Calculated properties

[PBEsol+SOC] sodium cerium selenide (NaCeSe2) [#166], (11-20) surface plane, film thickness 12.7 Å: workfunction = 2.96 eV
[r2SCAN+SOC] platinum gold telluride (Pt2AuTe3) [#164], (0001) surface plane, film thickness 5.1 Å (remark: doubtful): workfunction = 4.97 eV
[DFT-HSE06] cobalt hafnium silicide (Co2Hf3Si4) [#12], (110) surface plane, film thickness 14.2 Å: workfunction = 3.69 eV
[vdW-DF-cx] CoCu2Al3 [P3m1], (11-20) surface, 8.2 Å film: workfunction = 4.03 eV
[r2SCAN+D3(BJ)-ATM] Ba-Ir-Pd-In compound Ba2IrPdIn4 [#38], (110) surface plane, film thickness 9.8 Å: workfunction = 3.23 eV
[DFT-HSE06] Ba-In-Ga compound BaIn2Ga [#38], (010) surface plane, film thickness 7.6 Å: workfunction = 3.52 eV
[r2SCAN+D3(BJ)] titanium niobium silicide (TiNbSi) [#189], (10-10) surface plane, film thickness 11.7 Å: workfunction = 4.11 eV
[HISS] Zr-Cu compound ZrCu3 [#194], (0001) surface plane, film thickness 4.2 Å: workfunction = 3.95 eV